## KAg [P4/mmm]
DFT (PBE) results
remark: doubtful: the cell and its end members may not have kept one structure
enthalpy of mixing ΔH_mix with respect to pure Fm-3m potassium and Fm-3m silver: 84.00 meV atom⁻¹

## AgK3 [Pm-3m]
DFT (PBE) results
remark: doubtful: the cell and its end members may not have kept one structure
enthalpy of mixing ΔH_mix with respect to pure Fm-3m potassium and Fm-3m silver: 102.5 meV atom⁻¹